Simulation summary

brannerite-type magnesium metavanadate (space group C2/m, No. 12)
functional: r²SCAN
ε_inf: 4.93

P2Te4O13 (space group P21/c)
functional: r²SCAN
ε_inf: 4.05

Li2ZnI4 (space group Pmn21)
functional: r²SCAN
ε_inf: 3.52

CdZnGeSe4 (space group I-4, No. 82)
functional: r²SCAN
ε_inf: 7.09

La2Hf3O9 (space group Pmc21, No. 26)
functional: r²SCAN
ε_inf: 4.29
lowest Γ-point optical vibrational wavenumber: 41 cm^-1
highest phonon frequency at Γ with the non-analytical term correction: 828 cm^-1
mean wavenumber of the polar vibrational modes: 68 cm^-1

InGaSe2 (space group Pmn21)
functional: r²SCAN
ε_inf: 10.18

Y2Zr3O9 (space group P1, No. 1)
functional: r²SCAN
ε_inf: 4.49
lowest Γ-point optical vibrational wavenumber: 102 cm^-1
highest phonon frequency at Γ with the non-analytical term correction: 703 cm^-1
mean wavenumber of the polar vibrational modes: 254 cm^-1

scandium chromate (space group P213, No. 198)
functional: r²SCAN
ε_inf: 3.46
lowest optical phonon frequency: 51 cm^-1
highest phonon frequency at Γ with the non-analytical term correction: 1055 cm^-1
largest principal value of Z*(Sc): 6.94 e
refractive index for light polarised along the slowest principal axis: 1.86

sodium sulfate (space group C2, No. 5)
functional: r²SCAN
ε_inf: 2.11
lowest optical phonon frequency: 108 cm^-1
highest phonon frequency at Γ with the non-analytical term correction: 1219 cm^-1
Pekar factor 1/ε_∞ − 1/ε_0: 0.302

SiB2O5 (space group C2, No. 5)
functional: r²SCAN
ε_inf: 2.12

AgInGeS4 (space group I-4, No. 82)
functional: r²SCAN
ε_inf: 6.07
lowest Γ-point optical vibrational wavenumber: 53 cm^-1
highest phonon frequency at Γ with the non-analytical term correction: 404 cm^-1

ScTaS4 (space group C2, No. 5)
functional: r²SCAN
ε_inf: 7.95
lowest optical phonon frequency: 85 cm^-1
highest phonon frequency at Γ with the non-analytical term correction: 386 cm^-1
refractive index for light polarised along the slowest principal axis: 3.11
largest principal value of Z*(Sc): 5.67 e